First-principles data

baddeleyite-type HfO2, (W_Hf–La_Hf) defect complex, charge +2, spin 1/2, about C1 symmetry, nucleus: Hf with 7 O at 2.00 to 2.57 Å, 2.19 Å from the atom with the most spin by HSE06 hybrid DFT (remark: the isotropic part lacks core polarization) -> isotropic hyperfine coupling constant of ¹⁷⁷Hf -26.4 MHz, axial part (A∥ − A_iso)/2 of the ¹⁷⁷Hf hyperfine tensor 0.93 MHz